DFT results

Crystal  Case  Functional  Remark  Transition level above valence band of 4H-SiC (+2/+1) [eV]
interstitial O near the SiO$_2$/4H-SiC interfaces on both polar faces (model 3)  0.7 Å into the amorphous SiO2 from interface 1, the Si face, (0001), of 4H-SiC against SiO2, bonded to 1 C + 1 Si at charge +2, bonded to 2 Si at charge -2  TASK  one site in one model; a metastable level in HSE06; the same calculation in HSE06 missed its lab check  0.21